DFT results

Sc2CI2 [No. 164], (0001) biaxial strain, ε = -1% | PET-OMat-S+D3(BJ) (machine-learned potential) | volume: 22 Å³/atom